DFT results

Co$_{3}$Cu$_{5}$(11$\bar{2}$0) surface (space group R$\bar{3}$m), film 3.7 angstroms in thickness by r2SCAN → surface energy 2.1 J m⁻²
MoSe$_{8}$Ta$_{2}$W (space group P1), Sb$_{\mathrm{Se}}$ defect (site 7 of 8), on 1 of 16 sublattice sites by optB88-vdW (remark: doubtful: the cells may differ in a second way, such as a distortion that only some of them made, so their differences needn't come from the stated change) → electronic DOS in a window of about ±0.4 eV centered on the Fermi energy 0.504 states/eV per atom
Ta2TiC3 (space group Pmmm), neutral C vacancy (site 1 of 4), 48-atom cell, from the pure elements by vdW-DF3-opt1 (remark: doubtful: it includes the strain energy of another functional's geometry) → defect formation enthalpy ΔH$_{f}$ 0.9 eV
TiPo (space group P63/mmc) by MS1 (remark: doubtful: it includes the strain energy of another functional's geometry) → heat of formation -0.2 eV atom⁻¹
SnAs (space group I4mm), (100) surface, 5.9 Å film by PET-OMat-S (machine-learned potential) → surface energy 0.5 J m⁻²
Sc3Zn4Al2 (space group C2/m), (110) surface, 7.7 Å film by TM → calculated band-gap energy 0.0 eV
4H-carborundum, Na$_{\mathrm{Si}}$ defect (site 2 of 2), on 1 of 16 sublattice sites by PBEsol → ΔE$_{sub}$ 6.8 eV
Ge$_{2}$Si$_{3}$Sn$_{3}$ (space group Pmm2), Sn$_{\mathrm{Ge}}^{0}$ defect (site 1 of 2), 32 atoms per supercell by AM05 → calculated HOMO-LUMO gap 0.000 eV
Hf$_{3}$N$_{2}$Zr (space group P$\bar{3}$m1), Zr$_{\mathrm{i}}^{0}$ defect, vs. pure elements, 36 atoms/cell by SG4 (remark: doubtful: it includes the strain energy of another functional's geometry) → defect formation enthalpy ΔH$_{f}$ 5.7 eV
HI$_{2}$K(100) surface (space group I4/mcm), film 7.9 angstroms in thickness by HSE06 → film thickness measured between the outermost atomic centers 6.944 Å, smallest interatomic separation 1.677 Å
BaBiFMg (space group P4/nmm), Ag$_{\mathrm{Mg}}$ defect, on 1 of 8 sublattice sites by LDA (remark: doubtful) → total magnetization of the cell 0.006 μB, max. atomic spin moment m$_{s}$ 0.001 μB
Pt$_{2}$ScZn$_{3}$ (space group P6/mmm) by r2SCAN → a-axis lattice constant 5.109 Å, c 4.275 Å
Au$_{4}$TiZn$_{3}$ (space group P4/mmm), Ni$_{\mathrm{Au}}$ defect, on 1 of 16 sublattice sites by PET-OMat-S (machine-learned potential) → ΔE$_{sub}$ 0.2 eV
Cd$_{3}$Se$_{4}$TeZn$_{2}$ (space group R3m), V$_{\mathrm{Zn}}^{0}$ defect (next to 4 Se), 40 atoms per supercell by B3PW91 (remark: doubtful: the moment doesn't fit the electron count, so bands are partly filled on this k-mesh) → calculated largest energy gap near the Fermi level 0.881 eV, calculated HOMO-LUMO gap 0.000 eV, total magnetization of the cell 1 μB, max. atomic spin moment m$_{s}$ 0.203 μB
GeIrMnTi(110) surface (space group F$\bar{4}$3m), film 6.3 angstroms in thickness by HSE06 (remark: doubtful) → WF 4.6 eV
SnSSe (space group F-43m), (110) surface, 9.4 Å film by LDA → ionization potential 5.7 eV